Calculated properties

| compound | symmetry | system | theory | result |
|---|---|---|---|---|
| ZnTeO4 | P2/c | at 12 GPa | DFT-LDA | calculated minimum direct energy gap 1.585 eV |
| Hf2PbCaO6 | Imm2 | - | HSE06 hybrid DFT | calculated minimum direct energy gap 4.669 eV |
| HgB2C8N8 | P-3m1 | +3% biaxial strain in the (0001) plane, other dimensions held | HSE06+D3 | calculated minimum direct energy gap 6.610 eV; strain energy Es 3.239 meV per atom; average of the two in-plane principal stresses (tension taken as positive) 1.317 GPa |
| GaCsSbH | P3m1 | - | DFT-LDA | calculated minimum direct energy gap 0.690 eV |
| CdThNAs | R-3m | -1.5% uniaxial strain along [11-20] | TASK | calculated minimum direct energy gap 1.358 eV |
| AlLiCs2Cl6 | Fm-3m | +2.25% biaxial strain in the (111) plane | DD-r2SCANH | calculated minimum direct energy gap 7.275 eV |
| CaB2GeO6 | R-3 | - | GW (G₀W₀@r2SCAN) | calculated minimum direct energy gap 7.926 eV |
| Al4NP2As | Cm | - | GW (G₀W₀@r2SCAN) | calculated minimum direct energy gap 1.450 eV |
| Sr2SeF2 | I4/mmm | on the lattice of Ba2SeF2 | GLLB-SC | calculated minimum direct energy gap 4.574 eV |
| AgCNS | C2/c | at 4 GPa | GGA-PBEsol | calculated minimum direct energy gap 2.184 eV |
| Ca4PAsBr2 | P2/m | - | HSE06 hybrid DFT | calculated minimum direct energy gap 2.242 eV |
| SbSeBr | P3m1 | - | PBE0 | calculated minimum direct energy gap 1.868 eV |